Computed values

Q: What does HSE give for a (001) thin film of yttrium antimonide (Y<sub>2</sub>Sb) (about 8 Å thick, with Lu for the outermost Y)?
A: The work function Φ is 2.64 eV.

Task: estimate the GGA-PBEsol result for the (010) face of monoclinic Hf<sub>2</sub>NiGeSi [C2/m] (7.7 Å film).
Answer: work function Φ 4.40 eV

Task: estimate the PBEsol+D3(BJ) result for the (100) face of tetragonal AlB<sub>2</sub>P<sub>2</sub>As [I-4m2] (8.6 Å film).
Answer: work function Φ 4.94 eV

Task: estimate the r²SCAN result for the (001) surface of NbRu6Al5 [Immm] (12.7 Å film).
Answer: work function Φ 4.72 eV

Task: estimate the GGA-PBEsol result for the (10-10) face of hexagonal calcium gold antimonide (CaAuSb) [P6<sub>3</sub>mc] (16.1 Å film).
Answer: work function Φ 4.10 eV

Q: What does GGA-PBEsol give for the (11-20) surface of Ti2C [P-3m1] (9.1 Å film)?
A: The work function Φ is 3.33 eV.

Task: estimate the GAM result for the (110) face of cubic MgTiAuAg intermetallic [F-43m] (4.6 Å film).
Answer: work function Φ 3.93 eV

Task: estimate the GGA-PBEsol result for the (100) face of tetragonal hafnium titanium nickel silicide (HfTiNiSi<sub>2</sub>) [I-4m2] (5.7 Å film).
Answer: work function Φ 4.12 eV

Q: What does r²SCAN give for the (110) surface of Ta3MoSi2 [Fmm2] (8.7 Å film)?
A: The work function Φ is 3.98 eV.

Q: What does LDA give for the (111) face of cubic nickel arsenide (Ni<sub>2</sub>As) [Fm-3m] (15.6 Å film)?
A: The work function Φ is 4.86 eV.

Q: What does r²SCAN give for the (010) face of monoclinic ScPdAu<sub>4</sub> intermetallic [C2/m] (8.6 Å film)?
A: The work function Φ is 4.87 eV.

Q: What does r²SCAN+SOC give for the (110) surface of MgScZnIn [F-43m] (12.0 Å film)?
A: The work function Φ is 4.20 eV.

Q: What does HSE give for the (100) face of tetragonal AgAl intermetallic [P4/nmm] (8.6 Å film)?
A: The work function Φ is 3.93 eV.

Task: estimate the GGA-PBEsol result for the (11-20) face of trigonal CrMo<sub>3</sub>C<sub>2</sub>N<sub>2</sub> [P3m1] (5.6 Å film).
Answer: work function Φ 4.21 eV

Q: What does r²SCAN+SOC give for the (11-20) face of rhombohedral NaZr<sub>2</sub>AsTe<sub>2</sub> [R-3m] (7.9 Å film)?
A: The work function Φ is 4.14 eV.

Task: estimate the BLYP result for the (100) face of tetragonal YTi<sub>2</sub>Al<sub>4</sub> intermetallic [I4/mmm] (6.8 Å film).
Answer: work function Φ 3.99 eV

Q: What does r²SCAN give for the (100) surface of Mg6AuZn [I4/mmm] (11.4 Å film)?
A: The work function Φ is 3.93 eV.

Q: What does HSE give for the (001) face of cubic ReAl<sub>12</sub> intermetallic [Im-3] (7.5 Å film) (remark: doubtful)?
A: The work function Φ is 3.94 eV.

Task: estimate the GGA-PBEsol result for a (0001) film of Y4Ru2Ag (about 8 Å thick (on the ordered crystal's own axes)).
Answer: work function Φ 2.66 eV

Task: estimate the GGA-PBEsol result for the (11-20) face of trigonal CoPdNi<sub>4</sub> intermetallic [P3m1] (3.8 Å film).
Answer: work function Φ 4.64 eV

Task: estimate the TASK result for the (11-20) face of rhombohedral Hf<sub>3</sub>ZrCN<sub>2</sub> [R3m] (8.0 Å film).
Answer: work function Φ 2.91 eV

Task: estimate the vdW-DF2 result for the (100) face of tetragonal HfPt<sub>8</sub> intermetallic [I4/mmm] (16.8 Å film).
Answer: work function Φ 5.62 eV

Q: What does r²SCAN give for a (110) thin film of Zr<sub>4</sub>NS (about 8 Å thick ({100} on the underlying tetragonal axes))?
A: The work function Φ is 3.06 eV.

Task: estimate the LDA result for a sheet of Ta2AgF12 [P-1] (2 layers).
Answer: work function Φ 8.68 eV